According to DFT-LDA, Ti8MoRh23 (P4/mmm) has an electronic density of states near the Fermi level (within about 0.4 eV) of 0.856 states/eV per atom.

According to GGA-PBEsol, Hg substituting for In (Hg_In) in monoclinic Ag₅InSn (C2/c) (1/4 substitution) has an electronic density of states near the Fermi level (within about 0.4 eV) of 0.256 states/eV per atom.